Simulation summary

At the rev-vdW-DF2 level, substitutional Br on a top-layer Ti site of the Si/Ti-terminated C54 TiSi2(131) surface (shortest axis a, longest axis c, bromine relaxes out of the lattice site) (remark: metastable, as the impurity lies lower away from the site) shows a height of Br above the clean surface's top atoms of 1.47 Å, a displacement of Br from the lattice site of 2.10 Å, a distance from Br to the nearest Si of 2.53 Å, a distance from Br to the nearest Ti of 2.76 Å, a Bader charge of Br of -0.56 e and a largest displacement of a host atom of 0.20 Å.